First-principles data

We ran transition-state theory on PBEsol with r²SCAN+rVV10's prefactor on a single Au adatom at a B step (with a triangular microfacet) of Mg(0001) (remark: the same calculation in r2SCAN+rVV10 missed its lab check on barriers; the adatom is metastable, as it's lower once it enters or rearranges the surface; the prefactor is assumed, and may be tenfold off; only a scale, as the barrier is under 3 kT) and found that its rate constant k(25 °C) per path for descent of the step by the exchange mechanism is 1.1e+12 s⁻¹, its rate constant k(100 °C) per path for descent of the step by the exchange mechanism is 1.2e+12 s⁻¹, its rate constant k(250 °C) per path for descent of the step by the exchange mechanism is 1.3e+12 s⁻¹ and its rate constant k(400 °C) per path for descent of the step by the exchange mechanism is 1.3e+12 s⁻¹.
We ran ωB97M-V/SMD//B3LYP-D4 on the reaction Si(C₂H₅)(CH₃)₂-OSiH₃ + HF₂⁻ (aqueous Si–O cleavage, cluster model for silylated oxides or low-k films) (3 additional explicit water molecules, 1 M etchant, associative mechanism) (remark: this method missed its lab check) and found that its Eel(reactant complex) − Eel(separated reactants) is -27.6 kJ/mol, its electronic energy of transition state 1 (silicon–fluorine bond formation) referenced to the infinitely separated reactants is 21.5 kJ/mol, its electronic energy of the intermediate (IM, adduct) relative to the separated-reactant asymptote is 15.6 kJ/mol, its ΔE(TS2, Si–O cleavage + H transfer) vs. separated reactants is 23.7 kJ/mol and its electronic energy of the product complex relative to the isolated reactants is -31.6 kJ/mol.